Calculated properties

According to r2SCAN, InGaCrAlO6 (space group R3) (magnetic ordering: 120° spiral) has a largest on-site spin moment of 2.396 μB and a ΔE relative to the FM-initialised state of -0.582 meV per Cr atom.
According to PET-MAD-S 1.6 (machine-learned potential), Cd5S2SeTe2 (space group I4mm) has an average volume per atom of 25.6 Å3/atom.